Simulation summary

Calculations on cubic intermetallic ZrPd2Mg (#225) with DFT-HSE06 yield a volume of 17.3 Å³ per atom.
With DFT (LDA), we obtain for Ruddlesden-Popper Ba2SnO4 (I4/mmm) (+4.5% uniaxial strain along [100]) a theoretical band gap of 2.50 eV.